Crystal, Space group, System, Theory, Remark, Result
7 at.% F-doped silica glass (SiOF) modeled as Si36F8O68, -, one Ne atom, rev-vdW-DF2 on r2SCAN+rVV10 geometries, not checked against measurements; the glass is a bond-switching model, "ΔE_sol (free gas → lowest-energy site, negative if exothermic, median over 5 cells) -0.10 eV"
La4As3, I-43d, cell and coordinates from the r²SCAN meta-GGA, LAK, "without dispersion, so weakly bound layers or chains may lie too far apart", Fermi velocity averaged over the Fermi surface 2.32 ×10⁵ m/s
12.5 cat.% Mo-doped tetragonal ZrO2 (P42/nmc) with compensating vacancies on 6.25% of cation sites, -, "fully relaxed, single Zr26Mo4O64 SQS", r2SCAN+rVV10, "the tetragonal cell is distorted, and is tetragonal only on average", crystallographic density 5.811 g/cc; effective polar phonon frequency ω_eff 258 cm⁻¹
a-In-Zn-O (cation ratio In:Zn = 1:1), -, "Zn atom (bonded to 3 O; to 4 O without the defect; 3.63 Å from the defect) at an O vacancy holding one H (charge -1; as H on metal; the missing O was bonded to 2 In and 1 Zn; nearest metals In at 1.9 Å, Zn at 2.1 Å, In at 2.2 Å, In at 3.2 Å and Zn at 3.6 Å)", HSE06 on r2SCAN geometries, "such values missed their lab check; a learned potential made the glass; the structure isn't a minimum in HSE06; it may ionize in a larger cell; metals trap two of the electrons, and in HSE06 such forms are almost never as stable as charge +1", ⁶⁷Zn quadrupole coupling constant (C_Q) -24.3 MHz
single Cu adatom on bare wurtzite ZnO(10-10), -, -, transition-state theory on rev-vdW-DF2 with r2SCAN+rVV10's prefactor, the same calculation in r2SCAN+rVV10 missed its lab check on barriers, site-to-site jump frequency per path along the second-easiest direction at 25 °C 0.030 s⁻¹; site-to-site jump frequency per path along the second-easiest direction at 100 °C 21 s⁻¹; site-to-site jump frequency per path along the second-easiest direction at 250 °C 37000 s⁻¹; site-to-site jump frequency per path along the second-easiest direction at 400 °C 2.4e+06 s⁻¹
reaction of YCl2(H2O)–OY(OH)2(H2O) (model compound for Y2O3) with HF and the H3O⁺ ion that cleaves the Y–O linkage in water, -, "3 extra explicit H2O, [preassociated etchant] = 1 M, via initial coordination of the entering group to the metal", ωB97M-V/C-PCM//B3LYP-D4, "this method missed its lab check; includes the metal's uptake of water; the metal may hold too few waters; forms with a further bridge, which can be much lower, were left out", "free energy of the pre-reaction complex with respect to the isolated reactants at 25 °C -229.5 kJ/mol; G(TS1) − G(separated reactants) for Y–F formation at 25 °C -226.8 kJ/mol; ΔG of the intermediate vs. separated reactants (bond intact, new ligand other than H2O on the metal, 25 °C) -284.8 kJ/mol; G_rel(TS2) at 25 °C (Y–O bond rupture, isolated reactants = 0) -212.6 kJ/mol; ΔGPC relative to isolated reactants (T = 25 °C) -216.0 kJ/mol"
beta-Si3N4, P63/m, "S on N's site, on the 2c site with 3 Si neighbours at a mean 1.73 Å", r2SCAN with HSE06 band edges, this method missed its lab check on levels, "no-phonon line energy for hole trapping by the defect in charge state -1 3.77 eV; relaxation energy E_rel (hole capture, initial charge -1) 1.10 eV; mean phonon energy ħω for hole capture at q = -1 73 meV; lower-bound estimate of the Huang–Rhys parameter S for hole trapping in charge state -1 15.1; classical hole capture barrier (q = -1) 1.62 eV; emission FWHM at 300 K for hole capture in charge state -1 0.71 eV"
Sn in place of one Si atom in the top plane of the Si-terminated IrSi(011) surface, -, axes b < a < c, BEEF-vdW on rescaled rev-vdW-DF2 geometries, "the same calculation in rev-vdW-DF2 missed its lab check on pure metals; reference state: a whole plane shifted sideways, so it may depend on the slab's size", ΔE_seg (this site minus the equivalent site at 4.5 Å depth) -1.48 eV
Gd-doped polar orthorhombic HfO2 (Pca2₁) with Gd on 6.25% of cation sites and charge-compensating vacancies on 1.56% of O sites, -, "(111) film, equibiaxial strain -1%, one SQS realization, cell contents Hf30Gd2O63", r2SCAN+rVV10, not checked against measurements, "mean static dielectric constant at fixed strain 20.6; static relative permittivity εr along the film normal at constant strain 21.1; one third of the trace of the optical dielectric tensor 4.69; static dielectric constant for E ∥ a (long axis), clamped cell 18.3; static dielectric constant along b at fixed strain 21.8; clamped static relative permittivity along the polar axis c 21.7"
vacant O site near the boundary between non-crystalline HfO2 and non-crystalline InGa3Zn2O8, -, 1.4 Å into the a-InGa3Zn2O8 from interface 1, DFT-r2SCAN, one site in one model; one charge is only metastable; includes a wider rearrangement of the stack; a lower structure may be missing; the same calculation in HSE06 missed its lab check, thermodynamic transition level ε(+2/+1) relative to the valence band maximum of amorphous InGa3Zn2O8 3.26 eV
Sc substituting for Al at the Σ11 (113)[1-10] symmetric tilt grain boundary in L12 Al3Sc, -, areal solute density 1.81 atoms/nm², DFT-r2SCAN, -, shortest scandium-aluminum distance 2.86 Å; d_min(Sc-Sc) 3.08 Å; Bader partial charge on the Sc solute 1.29 e; extra boundary-normal displacement of the grains compared with the clean boundary (positive = expansion) 0.11 Å
reaction Rh(cod)Cp(g) + 13/4 chd(g) → Rh(s) + 65/12 C6H6(g) + 21/4 H2(g), -, "chd: 1,3-cyclohexadiene, cod: 1,5-cyclooctadiene", ωB97M-V with measured sublimation enthalpies, this method missed its lab check, "change in enthalpy on reaction, ΔH, at 298 K -1.48 eV"